Simulation summary

ScUO4 [P4/mmm] was studied in r2SCAN meta-GGA, where its elongation of the equilibrium crystal habit equals 1.07, its ECS flatness equals 1, its percentage of total facet area from the dominant form in the equilibrium morphology equals 79 %, its Wulff-averaged surface energy equals 0.78 J/m2, its formation energy of a 5 nm nanoparticle equals -3.566 eV/atom and its degree of sphericity of the equilibrium crystal habit equals 0.87.

CaY2CF4 [R-3m] was studied in r2SCAN meta-GGA, where its elongation of the equilibrium crystal habit equals 1, its ECS flatness equals 2, its percentage of total facet area from the dominant form in the equilibrium morphology equals 54 %, its Wulff-averaged surface energy equals 0.60 J/m2, its formation energy of a 5 nm nanoparticle equals -3.191 eV/atom and its degree of sphericity of the equilibrium crystal habit equals 0.78.

Within r2SCAN meta-GGA, Eu2O2S [P-3m1] is found to have an elongation of the equilibrium crystal habit of 1.18, an ECS flatness of 1, a Wulff-averaged surface energy of 0.72 J/m2 and a formation energy of a 5 nm nanoparticle of -2.727 eV/atom.

EuGaSiH [P3m1] was studied in r2SCAN meta-GGA, where its elongation of the equilibrium crystal habit equals 1, its ECS flatness equals 1.18, its Wulff-averaged surface energy equals 0.95 J/m2, its formation energy of a 5 nm nanoparticle equals -0.419 eV/atom, its degree of sphericity of the equilibrium crystal habit equals 0.95 and its area fraction of {0001} facets in the Wulff shape equals 17 %.